Calculated properties

C on Se's site in free-standing monolayer SnSe (puckered) by r2SCAN+rVV10 (remark: one charge is never the lowest in HSE06 (negative U); such values missed their lab check) → acceptor ionization energy (0/-) 0.58 eV, (0/-) CTL below the CBM 0.81 eV, (0/-1) charge transition level relative to the vacuum level -4.08 eV
ligand redistribution TiF₄(g) + SiH₂Cl₂(g) → TiClF₃(g) + SiH₂ClF(g) by ωB97X-D3(BJ) → S(products) − S(reactants) at 298 K and 1 bar 16.3 J/(mol K), change in zero-point energy on reaction 0.8 kJ mol⁻¹
a-InGaZnO (In:Ga:Zn = 1:3:2), O atom (bonded to 1 In and 2 Ga; 3.65 Å from the defect) at interstitial H (charge +1; as a hydroxyl; nearest metals Ga at 2.5 Å, In at 2.6 Å, Zn at 2.7 Å, Ga at 2.9 Å and Ga at 3.3 Å) by r2SCAN (remark: such values missed their lab check; a learned potential made the glass) → ¹⁷O NMR quadrupolar coupling parameter C_Q 4.60 MHz, η (EFG) 0.71
HF adsorbed on bare amorphous InGaZnO4, coverage 0.86 per nm², intact by r2SCAN+rVV10 (remark: one small patch, and a learned potential made the glass; at best metastable, as a reacted form is lower in r2SCAN+rVV10) → net atoms-in-molecules (Bader) charge on the adsorbate -0.10 e, change in vacuum level on adsorption 0.15 eV
the Σ5 (110)/(7-10)[001] asymmetric tilt grain boundary in bcc Ta by LAK + Landauer transport (remark: the same calculation in r2SCAN missed its lab check; may depend on the cell's size) → area-normalized resistance 0.913 fΩ m², mean electron reflectance with the (110) grain as the incident side 59.5 %, mean electron reflectance with the (7-10) grain as the incident side 61.0 %, Landauer conductance divided by cross-sectional area 0.6598 ×10¹⁵ S/m²
SiBr₃CH₃* dissociation to SiBr₂CH₃* + Br* at the (110) surface of molybdenum by optB88-vdW//rev-vdW-DF2 (remark: not checked against measurements) → reaction energy with each species adsorbed separately -1.38 eV
hydroxylated wz-ZnO(0001) (5.6 μ-OH nm⁻²), Si atom (in C3H9Si; bonded to 3 C, and to O of the surface) of reacted SiMe3Cl (split into C3H9Si (on O) and Cl (on Zn)), surface concentration Γ = 0.92 nm⁻² by r2SCAN+rVV10 (remark: the slab has an unscreened polarization field; other products may be lower) → minimum bond distance r_min(Si–C) 1.87 angstrom, max. Si-C bond distance 1.88 angstrom, silicon–oxygen bond distance to the surface 1.62 angstrom, height relative to the topmost heavy atom of the surface before adsorption 2.0 angstrom
a-InGaZnO (In:Ga:Zn = 4:2:3), O atom (bonded to 1 In, 1 Ga and 1 Zn; 3.31 Å from the defect) at an O vacancy (charge +2; the missing O was bonded to 1 In, 1 Ga and 2 Zn; nearest metals Zn at 2.3 Å, Zn at 2.3 Å, Ga at 2.9 Å, Ga at 3.2 Å and In at 3.7 Å) by LAK on r2SCAN geometries (remark: such values missed their lab check; a learned potential made the glass; includes a lasting rearrangement of the glass) → ¹⁷O NMR quadrupolar coupling parameter C_Q 5.20 MHz
m-HfO₂(001) with 7.6 bridging OH nm⁻², after Cl substitution of 1.9 OH nm⁻², reaction OH(surface) + 1/2 Cl2(g) → Cl(surface) + 1/2 O2(g) + 1/2 H2(g), 1.05 nm² slab cell by HSE06//r2SCAN+rVV10 (remark: not checked against measurements) → average reaction energy from zero to this coverage 1.55 eV
one Bi atom on free-standing graphene with a six-atom hole (one ring) whose 6 rim atoms are replaced by O by rev-vdW-DF2 on r2SCAN+rVV10 geometries (remark: the same calculation in r2SCAN+rVV10 missed its lab check) → E_b at the lowest-energy site, relative to the free atom (positive = bound) 0.22 eV, energy relative to an adatom on the pristine sheet at its deepest site -0.04 eV
the reaction CH2CCHC* → CHCCHC* + H* on Ru(10-11) by optB88-vdW//rev-vdW-DF2 (remark: the same calculation in rev-vdW-DF2 missed its lab check) → activation energy from the adsorbed reactant 0.43 eV
SiF adlayer on the Si-terminated Mo₃Si(110) surface, slab cell with a surface area of 1.35 nm² by optB88-vdW//rev-vdW-DF2 (remark: not checked against measurements; at best metastable in rev-vdW-DF2) → E_f/adsorbate (mean) at 12.6 per nm², gas references HF, SiH₄ and H₂ -1.22 eV, E_f/adsorbate (mean) at 13.3 per nm², gas references HF, SiH₄ and H₂ -1.15 eV
SiGe (F-43m) with N on 3.12% of the Ge sites (7.3×10²⁰ cm⁻³), ordered alloy, periodic array of neutral dopants, at the undoped r2SCAN lattice, site symmetry 3m, no spin-orbit coupling by LAK on r2SCAN geometries (remark: not checked against measurements; one dopant per cell can't show mixed charge states) → number of itinerant carriers in the host bands per dopant 0.00
TiN(111), with a full layer of O in the places of the next N, and H on one O in three, reaction O-H* + Ru(tmm)(CO)3 → O-Ru(CO)3(tmm·H)* (Ru(tmm)(CO)3 = tricarbonyl(trimethylenemethane)ruthenium) at a full inhibitor layer of trimethoxy(propyl)silane (bound by Si(nPr)(OMe)3 + H* → SiC5H13O2* + CH4O; 1.8 per nm²), 1.62 nm² cell, gas at 10 Pa by transition-state theory on optB88-vdW//r2SCAN+rVV10 (remark: not checked against measurements; from a constrained structure, not a true saddle; with estimated vibrations) → log10 of the surface reaction rate constant relative to the adsorbed state, k in s⁻¹, T = 250 °C -2.5
H/Si(001)-(2×1) surface, neutral Pb atom on Si's site, A_cell = 2.36 nm² by HSE06-D3(BJ)//r2SCAN+rVV10 (remark: r2SCAN+rVV10 missed its lab check) → segregation energy from the ninth atomic layer to the sixth atomic layer (negative if favourable) -0.02 eV
clean Si(001)-(2×1) with one subsurface Sn atom just below the reaction site, reaction SiH4(g) → SiH3* + H* (dissociative adsorption) at the two atoms of one dimer (bare Si and bare Si), in-plane supercell area 2.36 nm² by transition-state theory on rev-vdW-DF2//r2SCAN+rVV10 (remark: r2SCAN+rVV10 missed its lab check on barriers) → log10 of the rate coefficient in s⁻¹ for crossing the barrier out of the adsorbed state at 800 °C 10.7